compound & system & theory & remark & shortest edge of the pseudocubic cell [Å] & middle edge of the pseudocubic cell [Å] & longest edge of the pseudocubic cell [Å] \\
\hline
polar orthorhombic HfO$_{2}$ (S.G. 29, Pca21), 3.12% O site vacancies, uncompensated & Hf$_{32}$O$_{62}$ cell, energetically most favorable orientation of this phase when held to the polar phase's (001) plane at 0% equibiaxial strain & PBEsol & not checked against measurements & 5.014 & 5.023 & 5.227 \\
Sc-doped antipolar orthorhombic Pbca Hf$_{0.5}$Zr$_{0.5}$O$_{2}$ with 6.25% Sc on the cation sites and 1.56% charge-compensating O vacancies on the O sites & in-plane cell vectors of the polar phase's (111) plane scaled by -2% biaxial strain, own orientation of lowest energy, one special quasi-random Hf$_{15}$Zr$_{15}$Sc$_{2}$O$_{63}$ cell & PBEsol & not checked against measurements & 4.981 & 5.033 & 5.185 \\
antipolar orthorhombic (Pbca) Hf0.5Zr0.5O2 with Sr on 6.25% of the cation sites and compensating vacancies on 3.12% of the O sites & stress-free, one quasi-random Hf15Zr15Sr2O62 cell & r2SCAN & not checked against measurements & 5.031 & 5.131 & 5.278 \\
polar orthorhombic (Pca21) HfO2 with Mg on 3.12% of the cation sites and compensating vacancies on 1.56% of the O sites & clamped to the polar phase's (111) plane at +1% biaxial strain, in its own lowest orientation, one quasi-random Hf31MgO63 cell & r2SCAN & not checked against measurements & 5.052 & 5.083 & 5.267 \\
Sb-doped, O-deficient tetragonal ZrO$_{2}$ (P42/nmc) with Sb on 12.5% of cation sites and compensating vacancies on 3.12% of O sites & no applied stress, one SQS realization with cell contents Zr$_{28}$Sb$_{4}$O$_{62}$ & PBEsol & not checked against measurements; the tetragonal cell is distorted, and is tetragonal only on average & 5.088 & 5.118 & 5.225 \\
non-polar Pbcn phase of HfO$_{2}$ with 6.25% of the cations replaced by Al and 1.56% of the O sites vacant for charge compensation & in-plane cell vectors of the polar phase's (001) plane scaled by -1% biaxial strain, own orientation of lowest energy, one special quasi-random Hf$_{30}$Al$_{2}$O$_{63}$ cell & PBEsol & not checked against measurements & 4.948 & 5.167 & 5.608 \\
monoclinic (P21/c) ZrO2 with Pb on 6.25% of the cation sites and compensating vacancies on 3.12% of the O sites & stress-free, one quasi-random Zr30Pb2O62 cell & PBEsol & not checked against measurements & 5.133 & 5.207 & 5.331 \\
La-doped antipolar orthorhombic Pbca Hf$_{0.5}$Zr$_{0.5}$O$_{2}$ with 6.25% La on the cation sites and 1.56% charge-compensating O vacancies on the O sites & in-plane cell vectors of the polar phase's (001) plane scaled by -1% biaxial strain, own orientation of lowest energy, one special quasi-random Hf$_{15}$Zr$_{15}$La$_{2}$O$_{63}$ cell & r2SCAN+rVV10 & not checked against measurements & 5.015 & 5.134 & 5.228 \\
vacancy-compensated Sr-doped Pca2₁ ZrO$_{2}$, Sr on 3.12% of cation sites and vacancies on 1.56% of O sites & in-plane cell vectors of the polar phase's (001) plane scaled by -1% biaxial strain, own orientation of lowest energy, one special quasi-random Zr$_{31}$SrO$_{63}$ cell & LDA & not checked against measurements & 4.971 & 5.090 & 5.170 \\
antipolar orthorhombic (Pbca) HfO2 with Lu on 6.25% of the cation sites and compensating vacancies on 1.56% of the O sites & stress-free, one quasi-random Hf30Lu2O63 cell & r2SCAN & not checked against measurements & 5.018 & 5.086 & 5.238 \\
P42/nmc HfO$_{2}$ containing 3.12 cation% Sn and non-compensating O vacancies on 3.12% of the O sublattice & no applied stress, one SQS realization with cell contents Hf$_{31}$SnO$_{62}$ & PBEsol & not checked against measurements; the tetragonal cell has distorted in this method & 5.051 & 5.077 & 5.181 \\
cerium-doped tetragonal-phase ZrO$_{2}$ (P42/nmc), doping level 18.8% of cation sites & no applied stress, one SQS realization with cell contents Zr$_{26}$Ce$_{6}$O$_{64}$ & LDA & - & 5.098 & 5.101 & 5.145 \\
Sc-doped, O-deficient tetragonal HfO$_{2}$ (P42/nmc) with Sc on 6.25% of cation sites and compensating vacancies on 1.56% of O sites & in-plane cell vectors of the polar phase's (111) plane scaled by +1% biaxial strain, own orientation of lowest energy, one special quasi-random Hf$_{30}$Sc$_{2}$O$_{63}$ cell & PBEsol & not checked against measurements; the tetragonal cell is distorted, and is tetragonal only on average & 5.044 & 5.099 & 5.149 \\
o-Hf$_{0.5}$Zr$_{0.5}$O$_{2}$ (Pca2₁, polar) & in-plane cell vectors of the polar phase's (001) plane scaled by +2% biaxial strain, own orientation of lowest energy, one special quasi-random Hf$_{16}$Zr$_{16}$O$_{64}$ cell & r2SCAN & not checked against measurements & 4.995 & 5.152 & 5.372 \\
tetragonal (P42/nmc) Hf0.5Zr0.5O2 with uncompensated vacancies on 6.25% of the O sites & stress-free, one quasi-random Hf16Zr16O60 cell & LDA & not checked against measurements & 5.004 & 5.013 & 5.087 \\
Er-doped antipolar orthorhombic Pbca HfO$_{2}$ with 12.5% Er on the cation sites and 3.12% charge-compensating O vacancies on the O sites & no applied stress, one SQS realization with cell contents Hf$_{28}$Er$_{4}$O$_{62}$ & PBEsol & not checked against measurements & 5.036 & 5.103 & 5.237 \\
Be-doped antipolar orthorhombic Pbca HfO$_{2}$ with 6.25% Be on the cation sites and 3.12% charge-compensating O vacancies on the O sites & no applied stress, one SQS realization with cell contents Hf$_{30}$Be$_{2}$O$_{62}$ & r2SCAN & not checked against measurements & 5.024 & 5.079 & 5.199 \\
non-polar Pbcn phase of Hf$_{0.5}$Zr$_{0.5}$O$_{2}$ with 12.5% of the cations replaced by Si & no applied stress, one SQS realization with cell contents Hf$_{14}$Zr$_{14}$Si$_{4}$O$_{64}$ & r2SCAN+rVV10 & not checked against measurements & 4.913 & 5.068 & 5.325 \\
Zn-doped antipolar orthorhombic Pbca Hf$_{0.5}$Zr$_{0.5}$O$_{2}$ with 9.38% Zn on the cation sites and 4.69% charge-compensating O vacancies on the O sites & no applied stress, one SQS realization with cell contents Zr$_{15}$Hf$_{14}$Zn$_{3}$O$_{61}$ & r2SCAN & not checked against measurements & 5.052 & 5.120 & 5.188 \\
antipolar orthorhombic (Pbca) HfO2 with Si on 12.5% of the cation sites, with the dopants clustered on neighbouring sites & σ = 0, Hf$_{28}$Si$_{4}$O$_{64}$ supercell & r2SCAN+rVV10 & not checked against measurements & 4.961 & 5.011 & 5.175 \\
Er-doped, O-deficient tetragonal Hf$_{0.5}$Zr$_{0.5}$O$_{2}$ (P42/nmc) with Er on 6.25% of cation sites and compensating vacancies on 1.56% of O sites & in-plane cell vectors of the polar phase's (111) plane scaled by -2% biaxial strain, own orientation of lowest energy, one special quasi-random Hf$_{15}$Zr$_{15}$Er$_{2}$O$_{63}$ cell & PBEsol & not checked against measurements; the tetragonal cell is distorted, and is tetragonal only on average & 5.074 & 5.076 & 5.185 \\
monoclinic (P21/c) ZrO2 with C on 12.5% of the cation sites & stress-free, one quasi-random Zr28C4O64 cell & r2SCAN+rVV10 & not checked against measurements & 5.150 & 5.202 & 5.345 \\
P21/c monoclinic phase of Hf$_{0.5}$Zr$_{0.5}$O$_{2}$ with Mg dopants at 3.12% of cation sites and charge-neutralizing O vacancies at 1.56% of sites & in-plane cell vectors of the polar phase's (111) plane scaled by -1% biaxial strain, own orientation of lowest energy, one special quasi-random Zr$_{16}$Hf$_{15}$MgO$_{63}$ cell & r2SCAN & not checked against measurements; the monoclinic phase is strongly distorted & 5.069 & 5.178 & 5.383 \\
Lu-doped, O-deficient tetragonal ZrO$_{2}$ (P42/nmc) with Lu on 6.25% of cation sites and compensating vacancies on 1.56% of O sites & in-plane cell vectors of the polar phase's (111) plane scaled by -2% biaxial strain, own orientation of lowest energy, one special quasi-random Zr$_{30}$Lu$_{2}$O$_{63}$ cell & r2SCAN+rVV10 & not checked against measurements & 5.072 & 5.080 & 5.185 \\